Simulation summary

| compound | space group | method | ΔEf [eV atom⁻¹] |
|---|---|---|---|
| TaNb₂Al₉ | Fmmm, No. 69 | HSE06 | -0.48 |
| Al₅AsSb₄ | R3m, No. 160 | PBEsol | -0.15 |